Simulation summary

[r2SCAN] orthorhombic Mn2Ge (No. 62): cell volume per atom = 15 Å^3/atom
[r2SCAN] (001) tetragonal Ba2CoSi2O7 surface: surface energy γ = 1.0 J/m^2
[the study of adsorption in HSE06 (starting from r2SCAN's structures)] (151) orthorhombic LaAg2Bi2 surface (No. 63): hydrogen adsorption energy calculated with the HSE06 hybrid functional = -0.09 eV, sulfur adsorption energy calculated with the HSE06 hybrid functional = -0.91 eV, HSE06 adsorption energy difference ΔE_H* − ΔE_S* = 0.82 eV
[r2SCAN] Zr5AlSn3 (P63/mcm): theoretical VBM–CBM gap = 0.0 eV
[r2SCAN] DyFe6Ge6 (Cmcm): bulk modulus = 130 GPa
[r2SCAN] Co4Ga3Ge (R3): total magnetic moment per atom = 0.4 μB/atom
[r2SCAN] orthorhombic Pd2Te (No. 62), He interstitial defect (He_i) (remark: with one Pd atom pushed out of its site): volume occupied by a single inserted He atom = 13.0 Å^3
[r2SCAN] zircon-type TiSiO4, spin polarization neglected: formation energy per atom = -3.1 eV atom⁻¹
[r2SCAN+rVV10] (010) monoclinic Ag2HgSiTe3Se surface (No. 8): surface energy γ = 0.4 J/m^2
[r2SCAN] (10-1) triclinic Nb48Si15Sb surface (No. 1): surface energy γ = 2.4 J/m^2
[r2SCANh] monoclinic Ag4Ga3Ru(SO4)8 (No. 12): formation energy per atom = -1.4 eV atom⁻¹
[r2SCAN] orthorhombic Ba2Ag5Al5 (No. 65): current spin polarisation (positive for majority spin) = 0.00 %, minimum directional plasma frequency = 4.05 eV, highest Drude plasma frequency along any direction = 4.51 eV, resistivity–MFP product = 19.1 10⁻¹⁶ Ω m², ρ0λ along the optimal transport axis = 15.9 10⁻¹⁶ Ω m², product of bulk resistivity and mean free path along the least favourable axis = 22.5 10⁻¹⁶ Ω m²
[r2SCAN] orthorhombic Nb12InAl3 (No. 47): specific surface energy of the easiest face in its most favourable termination = 1.37 J/m^2, Φ (lowest-energy face, lowest-energy termination) = 4.39 eV
[r2SCAN] rhombohedral Sc2Mg3Hg3 (No. 160): formation energy per atom = -0.4 eV atom⁻¹
[r2SCAN] monoclinic YBi15O24 (No. 6): vertical energy gap from the conduction band edge to the next band up = 0.52 eV, minimum energy spacing between the highest and second-highest valence bands near the band edge = 0.02 eV, hole effective mass in the lightest direction = 3.24 mₑ, hole effective mass in the heaviest direction = 5.63 mₑ, depth of the highest opposite-spin valence state below the valence band maximum = 0.00 eV, splitting between the top two valence bands at the VBM = 0.05 eV
[r2SCAN] (111) triclinic Ag16TiGe7O24 surface (No. 1): surface energy γ = 0.7 J/m^2
[r2SCAN] tetragonal Ti3Os2 (No. 123): cell volume per atom = 15 Å^3/atom
[r2SCAN] TiV8W3 (P3m1), (10-13) surface: surface energy γ = 3.1 J/m^2
[r2SCAN] tetragonal Ba5Y8Zn4O21 (No. 87): formation energy per atom = -3.2 eV atom⁻¹
[PBEsol] GaHf3N2 (P63/mmc), (10-10) surface: electron work function = 3.4 eV
[RPBE] (10-10) hexagonal Rb3Bi surface (remark: on (10−10), next to Bi and Rb): activation barrier Ea for dissociating gaseous N2 on the surface, calculated with the RPBE functional = 5.26 eV, RPBE energy of N2 fragments coadsorbed on neighboring sites = 3.87 eV, N2 dissociation TS energy (RPBE) = 5.261 eV
[r2SCAN] (010) orthorhombic Ti2TaC3 surface (No. 62): surface energy γ = 1.7 J/m^2
[r2SCAN+rVV10] (001) alpha-Pt2Si surface: electron work function = 5.1 eV [experiment: Pt2Si (I4/mmm): work function 5.6 eV (approximate mid-value of reported values)]
[r2SCANh] monoclinic Ag16MgCd7Si8S32 (No. 8): theoretical band gap with SOC = 2.24 eV, crystallographic density Dx = 4.43 g/cm3, energy above the convex hull of competing phases = 1 meV atom⁻¹